1. β-Ga2O3 (space group C2/m) doped with 3.2×10²¹ cm⁻³ Bi (8.33% substitution on the Ga sublattice), ordered neutral dopants, site CN = 6 (O neighbors), undoped-host lattice (r2SCAN), w/o SOC: TASK on r2SCAN geometries (remark: not checked against measurements; the conduction band edge is ill-defined) E(lowest split CBM level, doped) − E_CBM(undoped) -3.059 eV, fraction of conduction-band-edge spectral weight in the lowest of the split levels 29 %, doping-induced shift of the second-lowest level of the split conduction band edge 0.622 eV, spectral weight of the second-lowest level of the split conduction band edge 65 %
2. AlF3 bulk phase (space group R-3c), etch reaction AlF3(s) + 3 Hacnac(g) → Al(acnac)3(g) + 3 HF(g) (acnac = 4-iminopent-2-en-2-olate): r2SCAN+rVV10 overall energy of reaction per atom etched 3.00 eV
3. isolated Cl adatom on Ag(100): transition-state theory on RPBE with r2SCAN+rVV10's prefactor (remark: the same calculation in r2SCAN+rVV10 missed its lab check on barriers; only a scale, as the barrier is under 3 kT) k_hop per path along the easiest direction (T = 25 °C) 1.6e+11 s⁻¹, k_hop per path along the easiest direction (T = 100 °C) 2.3e+11 s⁻¹, k_hop per path along the easiest direction (T = 250 °C) 3.7e+11 s⁻¹, k_hop per path along the easiest direction (T = 400 °C) 4.8e+11 s⁻¹
4. Mn substituting for Ni at the Σ5 (310)[001] symmetric tilt grain boundary in fluorite NiSi2, substituting for Ni 2.7 Å from the boundary plane, one solute atom per 0.92 nm²: r2SCAN (remark: not checked against measurements) E_seg vs. substitutional solute in bulk NiSi2 (E_seg < 0: segregation favored) 0.84 eV
5. a-SiO2 (4.1 OH/nm²), band of the bend of OH bonded to Si (mixed with the Si-O stretch of OH bonded to Si; the lower in wavenumber of 2 such; one mode per cell) at the reacting site before the step O-SiHCl2* + H2O → O-SiHCl(OH)* + HCl (earlier: SiHCl3 binds at O-H and loses Cl as HCl), 1.5 nm² per periodic cell: r2SCAN+rVV10 (remark: not checked against measurements; one small patch, and a learned potential made the glass) out-of-plane IR intensity per cell 120 km/mol
6. HF(aq) + Sc(OH)2(OScCl2(H2O))(H2O)(aq) → ScFCl2(H2O)(aq) + Sc(OH)3(H2O)(aq), in pure water, 1 M undissociated molecules, continuum solvation only: DLPNO-CCSD(T)/CBS//B3LYP-D4 plus ωB97M-V/SMD solvation (remark: checked against only a few measurements; the continuum hydrates HF too weakly) ΔrG(25 °C) -15.2 kJ mol⁻¹
7. anatase titania, Ti-site Cu, μ_tot(q = -1) = 2 μB, μ_tot(q = -2) = 1 μB: DD-r2SCAN (remark: the carrier changes its orbital on the way; from an extrapolated curve; such barriers missed their lab check, and real ones can be far lower) classical activation energy for electron capture at charge -1, from the CC diagram 0.27 eV
8. 5-atom Mn nanocluster on the clean (10-10) face of wurtzite-type ZnO, most stable configuration found, no reaction with the surface: PBEsol (remark: the same calculation in r2SCAN+rVV10 missed its lab check; the intact adatom is only metastable; rests on an intact structure that is metastable against reacting with the surface; the flat form isn't level) reaction energy for cluster(N) → cluster(N−1) + isolated adatom, all adsorbed 0.53 eV
9. wurtzite aluminum nitride, complex of Al-site Ca and Al-site Ge, charge +1, spin 1/2, about C1 symmetry, nucleus: N with 4 Al at 1.86 to 1.91 Å, 2.79 Å from the atom with the most spin: HSE06 spin-up minus spin-down p occupation in the atom's PAW sphere 0.041 electrons
10. gas-phase silylation MoH2(EtCp)2 + SiH4 → MoH(EtCp)2(SiH3) + H2: transition-state theory with Eckart tunneling on r2SCAN-D4//ωB97X-D3(BJ) (remark: not checked against measurements) decadic logarithm of the reaction rate constant in cm³ per molecule per second at 100 °C in the high-pressure limit -39.6, decadic logarithm of the reaction rate constant in cm³ per molecule per second at 200 °C in the high-pressure limit -34.3, decadic logarithm of the reaction rate constant in cm³ per molecule per second at 300 °C in the high-pressure limit -30.7, decadic logarithm of the reaction rate constant in cm³ per molecule per second at 400 °C in the high-pressure limit -28.2
11. orthorhombic ZrO2 (zirconium dioxide) (space group Pca21, no. 29), polar orthorhombic structure with a > c > b, pulled along [001], all other stress components relaxed to zero: r2SCAN volume strain εV in tension at ε = 1% 0.5 %, volume strain εV in tension at ε = 2.5% 1.4 %, volume strain εV in tension at ε = 5% 2.7 %, volume strain εV in tension at ε = 6.2% 3.3 %, volume strain εV in tension at ε = 7.5% 3.8 %, volume strain εV in tension at ε = 7.9% 3.9 %
12. one hydrogen atom introduced into the amorphous Ti42C17N41 structure, mean of the per-cell values: r2SCAN on a learned potential's geometries (remark: a learned potential made the glass) average hop distance along the lowest-barrier percolating path 1.8 Å
13. a single Ni adatom at an A step (with a square microfacet) of Au(111): PBEsol (remark: the same calculation in r2SCAN+rVV10 missed its lab check on metal adatoms) adsorption energy at the step foot, relative to the free atom (negative = bound) -4.407 eV
14. amorphous In-Zn oxide (In:Zn = 1:3), O atom (bonded to 4 Zn; 2.98 Å from the defect) at an O vacancy holding one H (charge +1; as H on metal; the missing O was bonded to 2 In and 2 Zn; nearest metals Zn at 1.9 Å, Zn at 2.2 Å, In at 2.4 Å, In at 2.4 Å and Zn at 3.1 Å): r2SCAN (remark: such values missed their lab check; a learned potential made the glass) ¹⁷O QCC (C_Q) 1.79 MHz, asymmetry parameter of the nuclear quadrupole interaction 0.78
15. O_i near the a-La2O3/a-SiO2 interface, located 2.7 Å from interface 1 within a-La2O3, at q = 0 bonded to 2 La + 1 O, at q = -2 bonded to 3 La + 1 Si: HISS (remark: one site in one model; shallow levels aren't counted; includes a wider rearrangement of the stack; the defect moves or rebonds away from this site) stable charge state at the a-La2O3 VBM 0.00 e, stable charge q with the Fermi energy at the amorphous La2O3 conduction-band edge -2 e
16. MgF2(110), reaction Mg* + 2 F* + 2 CH3OH(g) → Mg vacancy + Mg(OCH3)2(g) + 2 HF(g) at a top Mg atom (originally bonded to 5 F), 1.58 nm² slab cell: HSE06-D3(BJ)//r2SCAN+rVV10 (remark: r2SCAN+rVV10 missed its lab check on which materials etch) overall energy of reaction per atom etched 7.25 eV